DFT results

[r2SCAN] low-density amorphous InGaZnO₄ (4.75 g/cm³), In atom (bonded to 5 O; 3.90 Å from the defect) at interstitial H (charge -1; as H on metal; nearest metals Ga at 1.7 Å, In at 2.0 Å, In at 2.4 Å, In at 3.2 Å and Ga at 3.4 Å) (remark: such values missed their lab check, which had only other elements; a learned potential made the glass; usually not the lowest form at this charge): ¹¹⁵In quadrupolar coupling constant C_Q = -181 MHz, EFG tensor asymmetry = 0.87